Task: estimate the r2SCAN meta-GGA result for an ordered alloy with scandium at a site fraction x = 1/6 on the gallium sublattice of GaN (gallium nitride) (space group P63mc) (wurtzite-type, modeled with an uncharged Ga5ScN6 cell in space group P31m) (remark: good to about 1 Å³).
Answer: volume difference from the pure host crystal per scandium atom 5.6 Å³